orthorhombic CoNi₃Ge₂Si₂ (space group Amm2, no. 38), neutral H interstitial, supercell size: 32 atoms, reference: pure elements by AM05 (remark: doubtful: it includes the strain energy of another functional's geometry) → formation enthalpy 0.56 eV
monoclinic Ca₃Ir₂B (space group C2/c, no. 15), neutral B vacancy, supercell size: 24 atoms, reference: pure elements by r2SCAN meta-GGA → formation enthalpy 1.56 eV
tetragonal Al₄CN₂O (space group I4̄2m, no. 121), neutral N on the C site, supercell size: 40 atoms, reference: pure elements by MACE-MPA-0 (machine-learned potential) → formation enthalpy -2.41 eV
tetragonal MgLa₂Ge₂ (space group P4/mbm, no. 127), neutral La on the Mg site, supercell size: 30 atoms, reference: pure elements by vdW-DF (remark: doubtful: it includes the strain energy of another functional's geometry) → formation enthalpy 0.74 eV
trigonal HgBr₂ (space group P3̄m1, no. 164), neutral Cu interstitial, supercell size: 27 atoms, chemical potential limit: Br-rich by DFT-LDA (remark: doubtful: it includes the strain energy of another functional's geometry) → formation enthalpy 0.97 eV
monoclinic Hg₃Zn₅S₄Te₄ (space group Pm, no. 6), neutral Hg self-interstitial, supercell size: 32 atoms, reference: pure elements by MS-PBEl (remark: doubtful: it includes the strain energy of another functional's geometry) → formation enthalpy 2.13 eV
tetragonal Ba₂CuO₂F₂ (space group I4/mmm, no. 139), neutral Ba on the Cu site, supercell size: 35 atoms, reference: pure elements by HSE06 hybrid DFT (remark: doubtful: it includes the strain energy of another functional's geometry) → formation enthalpy -0.25 eV
Cs2TiP2 (space group Ibam), neutral Cs vacancy, 30-atom cell, from the pure elements by DFT-LDA (remark: doubtful: it includes the strain energy of another functional's geometry) → formation enthalpy 1.96 eV
monoclinic HgZn₂SSe₂ (space group Pm, no. 6), neutral Hg on the S site (next to 3 Hg and 1 Zn), supercell size: 24 atoms, reference: pure elements by DFT (PBEsol) → formation enthalpy 2.10 eV
monoclinic Ga₈P₃As₅ (space group Cm, no. 8), neutral As vacancy (site 5 of 5), supercell size: 32 atoms, reference: pure elements by r2SCAN meta-GGA → formation enthalpy 3.43 eV
cubic Ba₃SrAu₄ (space group Im3̄m, no. 229), neutral Sr vacancy, supercell size: 32 atoms, reference: pure elements by MACE-MPA-0 (machine-learned potential) → formation enthalpy 1.36 eV
NiTeO4 (space group Imma), neutral Ni vacancy, 24-atom cell, from the pure elements by HSE06 hybrid DFT (remark: not the ground state; doubtful: it includes the strain energy of another functional's geometry) → formation enthalpy 5.00 eV
SrAsH (space group P21/m), neutral Sr vacancy, 48-atom cell, from the pure elements by DFT (PBEsol) → formation enthalpy 4.69 eV
tetragonal Ti₂FeCoSb₂ (space group I4̄2d, no. 122), neutral Fe on the Co site, supercell size: 24 atoms, reference: pure elements by MS1 (remark: doubtful: it includes the strain energy of another functional's geometry) → formation enthalpy 0.76 eV
Nb3Ru (space group Fm-3m), neutral H interstitial, 32-atom cell, from the pure elements by r2SCAN+rVV10 → formation enthalpy 0.09 eV
monoclinic Sc₄PAsBi₂ (space group P2/m, no. 10), neutral Sc vacancy (next to 1 As, 3 Bi and 2 P), supercell size: 32 atoms, reference: pure elements by DFT (PBEsol) → formation enthalpy 3.30 eV
rhombohedral MgSc₂HfO₆ (space group R3, no. 146), neutral Sc vacancy (site 1 of 2), supercell size: 40 atoms, reference: pure elements by HSE06 hybrid DFT (remark: doubtful: it includes the strain energy of another functional's geometry) → formation enthalpy 13.61 eV
trigonal CaZn₂P₂ (space group P3̄m1, no. 164), neutral Ca on the Zn site, supercell size: 30 atoms, reference: pure elements by WC (remark: doubtful: it includes the strain energy of another functional's geometry) → formation enthalpy -0.41 eV
tetragonal La₂Ni₄GaSi₃ (space group P4̄m2, no. 115), neutral La on the Ni site (site 3 of 3), supercell size: 30 atoms, reference: pure elements by DFT-LDA (remark: doubtful: it includes the strain energy of another functional's geometry) → formation enthalpy 1.97 eV
trigonal HfZr₂MoN₄ (space group P3m1, no. 156), neutral Hf vacancy, supercell size: 32 atoms, reference: pure elements by DFT (PBEsol) → formation enthalpy 2.25 eV
ScAlNb2O8 (space group Cm), neutral O vacancy (site 8 of 8), 36-atom cell, from the pure elements by HSE06 hybrid DFT → formation enthalpy 5.99 eV
tetragonal YNb₂Ru₃ (space group P4/mmm, no. 123), neutral Ru on the Nb site, supercell size: 24 atoms, reference: pure elements by r2SCAN+D3(BJ) → formation enthalpy 1.83 eV
monoclinic Zr₂TiRuN₄ (space group P2₁/m, no. 11), neutral Ti on the Zr site (site 1 of 2), supercell size: 32 atoms, reference: pure elements by MACE-MPA-0 (machine-learned potential) → formation enthalpy 0.03 eV
CsSnFBr2 (space group P-1), neutral Br interstitial, 30-atom cell, from the pure elements by r2SCAN+rVV10 (remark: doubtful: it includes the strain energy of another functional's geometry) → formation enthalpy 0.29 eV
tetragonal Mg₃Pd₄Al (space group I4/mmm, no. 139), neutral Al vacancy, supercell size: 32 atoms, reference: pure elements by DFT (PBEsol) → formation enthalpy 2.78 eV
tetragonal PtPdAgGa (space group P4mm, no. 99), neutral Ag on the Pt site, supercell size: 32 atoms, reference: pure elements by DFT (PBEsol) → formation enthalpy 0.81 eV
hexagonal Mg₁₄NiSn (space group P6̄m2, no. 187), neutral B interstitial, supercell size: 32 atoms, reference: pure elements by r2SCAN meta-GGA (remark: doubtful: it includes the strain energy of another functional's geometry) → formation enthalpy 0.89 eV
tetragonal YAu₂Al₄Si (space group P4/nmm, no. 129), neutral Si on the Au site (5-fold site), supercell size: 32 atoms, reference: pure elements by r2SCAN+SOC (remark: doubtful: it includes the strain energy of another functional's geometry) → formation enthalpy 2.53 eV
tetragonal CaYPt₂ (space group P4/mmm, no. 123), neutral Ca on the Y site, supercell size: 32 atoms, reference: pure elements by HSE06 hybrid DFT (remark: doubtful: it includes the strain energy of another functional's geometry) → formation enthalpy 0.94 eV
trigonal Ta₃W₃C₂N₄ (space group P3m1, no. 156), neutral C vacancy (next to 6 W), supercell size: 48 atoms, reference: pure elements by r2SCAN meta-GGA → formation enthalpy 2.27 eV
trigonal Zr₂PtS₆ (space group P3̄m1, no. 164), neutral Zr on the Pt site, supercell size: 36 atoms, reference: pure elements by HSE06+D3(BJ) (remark: doubtful: it includes the strain energy of another functional's geometry) → formation enthalpy -3.22 eV
orthorhombic MnFe₆CoB₄ (space group Cmm2, no. 35), neutral B vacancy (next to 2 B and 8 Fe), supercell size: 36 atoms, reference: pure elements by DFT (PBEsol) → formation enthalpy 1.97 eV